At the DFT (r2SCAN) level, Cs3Na2LaF9 [P-3m1] shows an electrons per atom (filled shells, F 2p) of 5.6 and a band centre from the Fermi level (filled shells, F 2p) of -0.83 eV.
At the r2SCAN+rVV10 level, K6SI2Cl2 [C2/m] shows a calculated least direct gap of 2.27 eV and a calculated band gap with spin-orbit coupling of 2.25 eV.